Simulation summary

non-crystalline SiO₂ of normal mass density from a bond-switching simulation, reaction Si-O + HCl → Si-Cl + H-O of one molecule with one Si-O bond, one 1.62 Å bond taken as typical, in a 156° Si–O–Si linkage with 4 O on the attacked Si and 2 Si on the leaving-group O, reactant state with the molecule nearby
functional: r2SCAN+rVV10
remark: the glass is a bond-switching model
distance of the departing oxygen atom from the attacked silicon atom: 1.62 angstrom
internuclear distance r between the attacked silicon and the chlorine of the attacking molecule: 3.73 angstrom
Cl–H distance (Cl from the molecule, H the transferred atom): 1.29 angstrom
interatomic distance between the departing O and the migrating H: 4.35 angstrom